With PBEsol, we obtain for eta2-CuAl (initially C2/m) a minimum Cu–neighbor distance d_min of 2.381 Å.